First-principles data

| Compound | Space group | Functional | Remark | Energy relative to the composition-weighted average of Ba₂TiSnO₆ and Ca₂TiSnO₆ in their Fm3̄m forms [meV atom⁻¹] |
|---|---|---|---|---|
| BaCaTiSnO₆ | F4̄3m | DFT (LDA) | doubtful: the cell and its end members may not have kept one structure | 13.52 |